Simulation summary

- wurtzite AlN, vacancy on the N sublattice paired with a S atom occupying a N lattice site (V_{N}–S_{N}): DFT-HSE06 (remark: shallow levels aren't counted) lowest stable charge -2 e
- V6MoMn [P4/mmm], (101) surface, outermost layer 2 V, subsurface MoMn: DFT-r2SCAN work function 3.8 eV
- Li4WO5 [P-1], Nb atom occupying a W lattice site (Nb_{W}): r2SCAN with HSE06 band edges zero phonon line (electron capture at charge 0) 3.61 eV, relaxation energy (electron capture at charge 0) 1.47 eV, mean phonon energy (electron capture at charge 0) 61 meV, lower bound on the Huang Rhys factor (electron capture at charge 0) 24.2, classical barrier to nonradiative capture (electron capture at charge 0) 0.78 eV, emission peak if radiative (electron capture at charge 0) 2.14 eV
- bixbyite In2O3 [Ia-3], interstitial As: DFT-HSE06 transition level above valence band (+5/+3) 0.81 eV, transition level below conduction band (+5/+3) 1.78 eV, transition level above valence band (+3/+2) 2.37 eV, transition level below conduction band (+3/+2) 0.23 eV, transition level above valence band (+2/+1) 2.50 eV, transition level below conduction band (+2/+1) 0.10 eV